Crystal & Case & Functional & Remark & Solution energy (taking up monoclinic NbON and giving off monoclinic HfO2) [eV per Nb] & Magnitude of the change in the vacuum-level step ΔE$_{vac}$ due to doping [eV] \\
\hline
slab model of the tetragonal HfO$_2$ (101) surface (P42/nmc, free-standing, 6 cation layers) & indexed on a 3.6 × 3.6 × 5.2 Å cell, bare, doped with 1 Nb for Hf and 1 N for O per 45 Å² cell, dopants in the middle layers & r²SCAN on r²SCAN+rVV10 geometries & not checked against measurements; the doped film is only metastable & 0.542 & 0.03 \\